First-principles data

Within HSE06 on r2SCAN geometries, an O atom (bonded to 1 In, 1 Ga and 2 Zn; 2.68 Å from the defect) at interstitial H (charge -1; as H on metal; nearest metals Ga at 1.7 Å, Zn at 1.7 Å, Zn at 2.8 Å, Ga at 3.1 Å and Zn at 3.2 Å) in non-crystalline InGaZnO₄ (remark: such values missed their lab check; a learned potential made the glass; usually not the lowest form at this charge) is found to have a ¹⁷O C_Q of -1.98 MHz.